DFT results

compound	space group	case	method	result
MgHf5N6	C2/m	(010) surface, 4.7 Å film	vdW-DF2	density of states within about 0.2 eV of the Fermi level 0.677 states/eV per atom
Ti₅Fe₄Ga(101) surface	P4/mmm, no. 123	d_slab = 8.6 Å	DFT (PBEsol)	density of states within about 0.2 eV of the Fermi level 0.869 states/eV per atom
Ag4In5	-	(100) film, about 10 Å thick, with Sn for the outermost In	HSE06 hybrid DFT	density of states within about 0.2 eV of the Fermi level 0.326 states/eV per atom
Rh₃Sn	P6₃/mmc, no. 194	-	r2SCAN meta-GGA	density of states within about 0.2 eV of the Fermi level 0.795 states/eV per atom
MgY₃Ir₂RhZn₂(010) surface	Amm2, no. 38	d_slab = 18.5 Å	r2SCAN meta-GGA	density of states within about 0.2 eV of the Fermi level 0.423 states/eV per atom
plutonium dodecaboride (PuB₁₂)	Fm3̄m, no. 225	(001) slab, d_slab = 11.1 Å	DFT (PBEsol)	density of states within about 0.2 eV of the Fermi level 0.298 states/eV per atom; spin polarisation near the Fermi level 33.25 %; largest spin moment on one atom 4.266 μB
La5AgZn4	-	(110) film, about 8 Å thick	r2SCAN meta-GGA	density of states within about 0.2 eV of the Fermi level 0.863 states/eV per atom
Zr₂AuB₂(110) surface	Cmmm, no. 65	d_slab = 12.2 Å	HSE06 hybrid DFT	density of states within about 0.2 eV of the Fermi level 0.337 states/eV per atom
InSnSb(112̄0) surface	P3m1, no. 156	d_slab = 6.4 Å	DFT (PBEsol)	density of states within about 0.2 eV of the Fermi level 0.358 states/eV per atom
CuNiO₂(100) surface	C2/m, no. 12	d_slab = 4.8 Å	TASK	density of states within about 0.2 eV of the Fermi level 0.348 states/eV per atom; spin polarisation near the Fermi level -34.48 %; largest spin moment on one atom 1.575 μB
Mg₂Ag₃In(010) surface	Cmmm, no. 65	d_slab = 13.9 Å	DFT-LDA	density of states within about 0.2 eV of the Fermi level 0.327 states/eV per atom
Nb₇S₁₂	C2/m, no. 12	two-dimensional structure, thickness 1 layer	DFT-LDA	density of states within about 0.2 eV of the Fermi level 0.567 states/eV per atom